{"compound": "Co", "space_group": "Fm-3m", "system": "under (111)[-1-12] shear, all other stress components relaxed", "method": "DFT-PBEsol", "remark": "past the first instability in PBEsol", "interatomic distance of the Co-Co neighbours stretched most by the load at 17.5% strain in shear [Å]": 2.597, "interatomic distance of the Co-Co neighbours stretched most by the load at 21% strain in shear [Å]": 2.641, "interatomic distance of the Co-Co neighbours stretched most by the load at 24.5% strain in shear [Å]": 2.691, "interatomic distance of the Co-Co neighbours stretched most by the load at 28% strain in shear [Å]": 2.742, "interatomic distance of the Co-Co neighbours stretched most by the load at 31.5% strain in shear [Å]": 2.794}